First-principles data

With SevenNet-l3i5 (machine-learned potential), we obtain for cubic Al1 In3 N4 (P-43m) a formation energy of -0.3 eV/atom.
With DFT (PBEsol), we obtain for rock-salt InP a K0 of 85 GPa. Experiment gives InP (Fm-3m) a bulk modulus of 130 GPa (NaCl, high-pressure phase, extrapolated to zero pressure, ADXD).